Simulation summary

[HISS] an O vacancy with added 2 H near the interface of amorphous HfO2 on amorphous SiO2, 0.3 Å into the amorphous HfO2 from interface 1 (remark: one site in one model; shallow levels aren't counted; the passivant doesn't stay bonded at the defect; a nearby site is lower; a lower state of another sort isn't counted): stable charge state at the a-HfO₂ VBM = 4 e, equilibrium charge state at E_F = E_C in a-HfO₂ = -2 e